Simulation summary

Q: What does r2SCAN+rVV10//rev-vdW-DF2 give for the elementary step *HCHO → *CH2 + *O on Ru(0001) in the presence of 1.9 adsorbed MeCp per nm² (1.59 nm² cell) (remark: the same calculation in rev-vdW-DF2 missed its lab check on clean surfaces' barriers)?
A: The forward barrier Ea,fwd, referenced to the adsorbed reactant is 0.96 eV and the activation energy of the reverse reaction from the separately adsorbed products is 2.04 eV.